Calculated properties

## zircon-type HfSiO₄, +0.5% [001] uniaxial strain
HSE06 results
remark: doubtful: two programs disagree under PBEsol
shortest bond length from Hf to its first coordination sphere: 2.106 Å

## monoclinic Hf₄FeCuP₂ (Pm)
r2SCAN results
shortest bond length from Hf to its first coordination sphere: 2.568 Å
longest Hf bond length in the first coordination shell: 2.957 Å

## monoclinic Hf₃S₅Se (Cm)
HSE06+D3 results
shortest bond length from Hf to its first coordination sphere: 2.521 Å
longest Hf bond length in the first coordination shell: 2.661 Å

## Hf2S3Te (C2/m)
r2SCAN+D3(BJ) results
shortest bond length from Hf to its first coordination sphere: 2.518 Å
longest Hf bond length in the first coordination shell: 2.551 Å

## trigonal VHf₃S₄Te₄ (P3m1), +2.4% [11-20]/[0001] shear strain
r2SCAN+rVV10 results
shortest bond length from Hf to its first coordination sphere: 2.521 Å
longest Hf bond length in the first coordination shell: 2.567 Å

## monoclinic Sr₃Ca₃HfO₈ (C2/m)
HSE06 results
shortest bond length from Hf to its first coordination sphere: 2.087 Å
longest Hf bond length in the first coordination shell: 2.122 Å

## monoclinic Ti₂HfS₄Se₂ (Cm)
r2SCAN+D3(BJ) results
shortest bond length from Hf to its first coordination sphere: 2.508 Å
longest Hf bond length in the first coordination shell: 2.654 Å

## monoclinic ordered HfS₀.₅Te₁.₅ (C2/m)
r2SCAN+D3(BJ) results
shortest bond length from Hf to its first coordination sphere: 2.523 Å

## monoclinic HfZrV₂Se₈ (P2/m)
rev-vdW-DF2 results
shortest bond length from Hf to its first coordination sphere: 2.647 Å
longest Hf bond length in the first coordination shell: 2.649 Å

## monoclinic Hf₂Zr₃Se₄Te₆ (Cm)
r2SCAN+D3(BJ) results
shortest bond length from Hf to its first coordination sphere: 2.665 Å
longest Hf bond length in the first coordination shell: 2.922 Å

## monoclinic HfSnPt₂S₈ (P2/m)
r2SCAN+rVV10 results
shortest bond length from Hf to its first coordination sphere: 2.531 Å
longest Hf bond length in the first coordination shell: 2.567 Å

## Hf2VS6 (R-3), at 3 GPa
r2SCAN+D3(BJ) results
shortest bond length from Hf to its first coordination sphere: 2.500 Å
longest Hf bond length in the first coordination shell: 2.502 Å

## In2HfBr2I4 (C2/m)
HSE06 results
shortest bond length from Hf to its first coordination sphere: 2.563 Å
longest Hf bond length in the first coordination shell: 2.856 Å

## Rb2Ag2HfTe4 (C2/m)
r2SCAN results
shortest bond length from Hf to its first coordination sphere: 2.921 Å
longest Hf bond length in the first coordination shell: 2.963 Å